First-principles data

## Zr2Al in I4/mcm, -0.5% biaxial strain in the (001) plane
SevenNet-l3i5 (machine-learned potential) results
strain-induced change in total energy: 0.388 meV/atom
direction-averaged in-plane stress σip (positive for tension): -0.588 GPa